{"compound": "antipolar Pbca Hf0.5Zr0.5O2 (100) slab in vacuum (6 cation layers)", "system": "4 H2O adsorbed on each side of the slab per 27 Å² cell, Hf and Zr on alternating planes, indexed to a 10.0 × 5.2 × 5.1 Å bulk cell", "method": "PBEsol on r²SCAN+rVV10 geometries", "remark": "the same calculation in r2SCAN+rVV10 missed its lab check; the bare film is only metastable", "energy of adsorption on the initially bare film, per H2O (negative when energetically favoured) [eV]": -1.194}
{"compound": "freestanding (101)-oriented tetragonal HfO2 (P42/nmc) thin film with a thickness of 5 cation layers", "system": "reference cell for hkl: 3.6 × 3.6 × 5.2 Å, O → NH substitutions per face: 4 per 45 Å²", "method": "PBEsol on r²SCAN+rVV10 geometries", "remark": "not checked against measurements; the bare film is only metastable; it may have no barrier to the lower form; only metastable", "reaction energy relative to the bare film per O replaced by NH, with NH3 consumed and H2O released (negative if favorable) [eV]": 1.036}
{"compound": "a free-standing (101) film of 12 cation layers cut from polar orthorhombic (Pca21) ZrO2", "system": "polar axis c, with 1 × (F⁻ added on the positive face and O replaced by F on the negative face) per 37 Å² cell", "method": "LDA on r²SCAN+rVV10 geometries", "remark": "not checked against measurements; rough, as the bare film leaves this phase", "reaction energy ΔE_r of the bare film with HF, releasing H2O, per pair of charges placed on the faces (negative if exothermic) [eV]": -2.683}